With DD-PBE0 on HSE06 geometries, we obtain for a Nb–H defect pair (Nb(Zr)–H(i)) in m-ZrO2 (charge -1, spin 1/2, about C1 symmetry, nucleus: O with 2 Zr at 2.02 to 2.10 Å, 1 Nb at 2.10 Å and 1 H at 2.13 Å, 2.1 Å from the atom with the most spin) an isotropic ¹⁷O hyperfine coupling a of 2.91 MHz, an axial ¹⁷O hyperfine coupling b (A∥ = a + 2b) of -3.70 MHz, a quadrupole coupling eQVzz/h of ¹⁷O of -1.97 MHz and a net spin on the atom (in its Voronoi cell) of 0.033 electrons.
Calculations on a Ga–La defect pair (Ga(Al)–La(Al)) in α-Al2O3 (R-3c, rhombohedral) (charge +2, spin 1, about C1 symmetry, nucleus: O with 4 Al at 1.85 to 2.00 Å, 2.51 Å from the atom with the most spin) with DD-PBE0 on HSE06 geometries yield an isotropic ¹⁷O hyperfine coupling a of -4.19 MHz, an axial ¹⁷O hyperfine coupling b (A∥ = a + 2b) of -4.26 MHz, a quadrupole coupling eQVzz/h of ¹⁷O of 1.93 MHz and a net spin on the atom (in its Voronoi cell) of 0.045 electrons.
With HSE06, we obtain for a substitutional Co impurity at the La site in A-type La2O3 (charge +2, spin 3, about Cs symmetry, nucleus: O with 5 La at 2.67 to 2.81 Å and 4 O at 2.96 to 2.98 Å, 3.35 Å from the atom with the most spin) (remark: a lower, rearranged state exists) an isotropic ¹⁷O hyperfine coupling a of -6.54 MHz, an axial ¹⁷O hyperfine coupling b (A∥ = a + 2b) of -21.3 MHz, a quadrupole coupling eQVzz/h of ¹⁷O of -15.9 MHz, a field-gradient asymmetry η of 0.01, a net spin on the atom (in its Voronoi cell) of 0.892 electrons and a net s spin on the atom (in its PAW sphere) of 0.012 electrons.
With PBEsol on HSE06 geometries, we obtain for a substitutional Ni impurity at the Zn site in wurtzite ZnO (P63mc, hexagonal) (charge 0, spin 1, about Cs symmetry, nucleus: O with 1 Ni at 1.97 Å and 3 Zn at 1.97 to 1.98 Å, 1.97 Å from the atom with the most spin, mean of 2 alike) an isotropic ¹⁷O hyperfine coupling a of -7.55 MHz, an axial ¹⁷O hyperfine coupling b (A∥ = a + 2b) of -8.55 MHz, a quadrupole coupling eQVzz/h of ¹⁷O of -1.39 MHz and a net spin on the atom (in its Voronoi cell) of 0.135 electrons.